Simulation summary

α-cristobalite SiO2(101) with a single-silanol density of 4.9 nm⁻², reaction O-H* + NbCl5 → O-NbCl4* + HCl (first ligand exchange), calculated in a cell of 1.63 square nanometers by r2SCAN+rVV10 -> length of the new niobium–oxygen bond in the reaction product 1.83 Å